First-principles data

When a surface O atom (bonded to Si, and to Mg of the adsorbate; accepting an H bond from N; level with the adsorbate-free surface's top heavy atom; one of 2 alike) beside reacted bis(N,N'-diisopropylacetamidinato)magnesium (turned into C16H36MgN4 (with H2 from the slab, on O)) on (101)-oriented α-cristobalite SiO2 with a single-silanol surface concentration of 4.9 × 10¹⁴ cm⁻² (0.61 nm⁻² coverage) is calculated with r2SCAN+rVV10 (remark: other products may be lower), the O–Si bond length is 1.58 Å, the length of the O-Mg bond to the adsorbed species is 1.91 Å and the length of the hydrogen bond accepted from nitrogen, measured between H and the acceptor is 1.63 Å.

When the reaction BH3(g) → BH2* + H* (dissociative adsorption) at the two atoms of one dimer (bare Ge and bare Ge) on clean Ge(001)-2×1, strained by −3.0% in its plane (2.41 nm² cell) is calculated with transition-state theory on RPBE//r2SCAN+rVV10 (remark: r2SCAN+rVV10 missed its lab check on barriers), the log10 of the rate constant in s⁻¹ from the adsorbed state at 300 °C is 11.5, the log10 of the rate constant in s⁻¹ from the adsorbed state at 400 °C is 11.7 and the log10 of the rate constant in s⁻¹ from the adsorbed state at 500 °C is 11.9.

We ran B3LYP-D4/C-PCM on the second intermediate in the aqueous cleavage of the Si-N bond of Si(NHSiH3)2F-NHSiH3 (a cluster model of silicon nitride) by water (helped by F⁻) (3 further explicit waters, etchant at 1 mol/L, associative path; at this point: adduct) and found that its length of the Si–N bond to the leaving group is 2.105 Å, its new Si–O bond length is 1.668 Å and its ∠(new ligand–central atom–leaving group) is 87 deg.

We ran r²SCAN on copper (Fm-3m, No. 225) ((111)[11-2] shear at a constant hydrostatic pressure of 8 GPa, other stress components relaxed, stress and strain relative to the hydrostatic state) and found that its true (Cauchy) shear stress when sheared by 14% is 2.64 GPa and its true (Cauchy) shear stress when sheared by 17.5% is 2.42 GPa.

When a zero-bias junction of w-AlN(0001) with N-terminated VN(111) on both sides (8 cation planes thick, rock-salt VN strained to fit the film, abrupt single-domain model, at the interface that the polarization points toward) is calculated with r2SCAN+rVV10 (remark: not checked against measurements; the electrode is strained by up to 5.6%; an electrode reconstructed), the distance between the film's outermost cation plane and the first electrode plane is 1.81 Å, the Δz_buckling (first electrode layer) is 0.21 Å, the areal charge density σ of the nearer electrode half from Bader analysis is -7.84 e/nm², the mean N Bader charge (outermost N sites of the film) is -2.34 e and the signed distance from the film's outermost cation plane to its outermost nitrogen atom (outward positive) is -0.54 Å.

We ran one-shot HSE06 on r2SCAN+rVV10 orbitals and geometries on an unsupported 8-cation-layer (011) slab cleaved from ferroelectric o-HfO2 (Pca21) (polar axis c, in-plane lattice relaxed, with areas as cut, with 1 × (OH⁻ added on the positive face and H⁺ added on the negative face) per 37 Å² cell) (remark: not checked against measurements; sensitive to the arrangement of H; the k-mesh can miss a band edge) and found that its electron affinity from the bulk CBM at the positive polar surface is 1.87 eV and its electron affinity from the bulk CBM at the negative polar surface is 0.85 eV.

We ran optB88-vdW//rev-vdW-DF2 on the surface reaction Al(CH3)2_ads → Al(CH3)_ads + CH3_ads at the Al/Ni-terminated (110) surface of NiAl (remark: the same calculation in rev-vdW-DF2 missed its lab check) and found that its transition-state energy relative to the adsorbed reactant is 0.45 eV.

We ran HSE06 on r2SCAN geometries on β-Ga2O3 (C2/m) with 8.33% Ce occupancy of the Ga sublattice (N_Ce = 3.2×10²¹ cm⁻³) (periodic supercell, dopant charge state q = 0, site next to 6 O, undoped r2SCAN cell parameters, SOC not included) (remark: not checked against measurements; the valence band edge is ill-defined) and found that its ΔE on doping, lowest split VBM level (majority spin) is -0.061 eV, its spectral weight of the lowest level of the split valence band edge (majority spin) is 58 %, its ΔE on doping, 2nd-lowest split VBM level (majority spin) is 0.005 eV and its VBM spectral weight in the second lowest of its split levels (majority spin) is 17 %.